Calculated properties

crystal & case & functional & remark & result \\
\hline
In-Zn-O in the amorphous phase (In:Zn at. ratio 5:1) & In atom (neighbours O at 2.11, 2.16, 2.19 and 2.24 Å; H at 1.78 Å; nearest metal In at 3.17 Å; 1.78 Å from the defect) at an O vacancy holding two H (charge +2; as one H on metal and a hydroxyl; the missing O was bonded to 3 In; nearest metals In at 2.0 Å, In at 2.3 Å, In at 2.7 Å, Zn at 2.8 Å and In at 3.5 Å) & LAK on r2SCAN geometries & such values missed their lab check, which had only other elements; a learned potential made the glass & C_Q (e²qQ/h) of ¹¹⁵In -275 MHz; quadrupolar asymmetry 0.42 \\
dissociation of adsorbed SiH$_2$SiH$_2$ into 2 adsorbed SiH$_2$ on the Si-terminated Mo$_3$Si(110) surface precovered with 5.9 O per nm² & 1.35 nm² cell & r2SCAN+rVV10//rev-vdW-DF2 & the same calculation in rev-vdW-DF2 missed its lab check on clean surfaces' barriers; the saddle has no imaginary mode on a rigid slab; the layer rearranges into a higher form than its reference, and a lower one may exist & difference in gas-referenced transition-state energy between the covered and clean surfaces (covered − clean) -0.15 eV \\